DFT results

With rev-vdW-DF2, we obtain for the CH3C adlayer on the Al-terminated NiAl(100) surface (lateral cell area: 1.0 nm²) (remark: not checked against measurements; the surface itself rearranges) an adlayer formation energy per adsorbate at 9.0/nm², with gaseous CH4 and H2 as reference states of 2.18 eV. With optB88-vdW//rev-vdW-DF2, we obtain for CH3C adlayer on the Ir(100) surface (lateral cell area: 1.19 nm²) (remark: a forced packing, past saturation) an adlayer formation energy per adsorbate at 10.9/nm², with gaseous CH4 and H2 as reference states of 1.64 eV. Calculations on an adlayer of NH on Al/Cu-terminated θ-CuAl2(101) (1.41 nm² cell) with rev-vdW-DF2 (remark: not checked against measurements; the surface itself rearranges) yield an adlayer formation energy per adsorbate at 10.7/nm², with gaseous NH3 and H2 as reference states of -0.76 eV and an adlayer formation energy per adsorbate at 12.8/nm², with gaseous NH3 and H2 as reference states of -0.73 eV. With rev-vdW-DF2, we obtain for NH2 adlayer on the Rh(100) surface (lateral cell area: 1.16 nm²) an adlayer formation energy per adsorbate at 0.9/nm², with gaseous NH3 and H2 as reference states of -0.82 eV, an adlayer formation energy per adsorbate at 3.4/nm², with gaseous NH3 and H2 as reference states of -0.77 eV, an adlayer formation energy per adsorbate at 5.2/nm², with gaseous NH3 and H2 as reference states of -0.73 eV, an adlayer formation energy per adsorbate at 6.9/nm², with gaseous NH3 and H2 as reference states of -0.69 eV, an adlayer formation energy per adsorbate at 8.6/nm², with gaseous NH3 and H2 as reference states of -0.51 eV and an adlayer formation energy per adsorbate at 10.3/nm², with gaseous NH3 and H2 as reference states of -0.35 eV. With rev-vdW-DF2, we obtain for Co/Si-terminated CoSi2(110) bearing a Me-amd adlayer (1.62 nm² cell, Me-amd: N,N'-dimethylacetamidinate) (remark: not checked against measurements; a forced packing, past saturation) an average formation energy per adsorbate at a coverage of 4.3 nm⁻², relative to gas-phase CH4, NH3 and H2 of 3.92 eV and an average formation energy per adsorbate at a coverage of 4.9 nm⁻², relative to gas-phase CH4, NH3 and H2 of 4.52 eV. With RPBE//rev-vdW-DF2, we obtain for an adlayer of CH on the Al-terminated (110) facet of ZrAl3 in the D0₂₃ structure (lateral cell area: 1.47 nm²) (remark: not checked against measurements) an adlayer formation energy per adsorbate at 0.7/nm², with gaseous CH4 and H2 as reference states of 1.43 eV, an adlayer formation energy per adsorbate at 4.1/nm², with gaseous CH4 and H2 as reference states of 1.71 eV, an adlayer formation energy per adsorbate at 6.1/nm², with gaseous CH4 and H2 as reference states of 1.79 eV and an adlayer formation energy per adsorbate at 8.2/nm², with gaseous CH4 and H2 as reference states of 1.86 eV.